Simulation summary

ZnPd$_{8}$Ca$_{3}$ (space group R3m, No. 160)
functional: r2SCAN
bulk resistivity times mean free path along the axis where the product is largest: 17.2 ×10⁻¹⁶ Ω m²

AgHf$_{3}$C (space group Cmcm, No. 63)
functional: r2SCAN
bulk resistivity times mean free path along the axis where the product is largest: 29.7 ×10⁻¹⁶ Ω m²

AcNaO$_{2}$ (space group I4$_{1}$/amd, No. 141)
functional: r2SCAN
ΔE$_{f}$: -2.80 eV atom⁻¹

KYbO2 (space group P63/mmc)
functional: r2SCAN
V/N: 15.4 Å^3/atom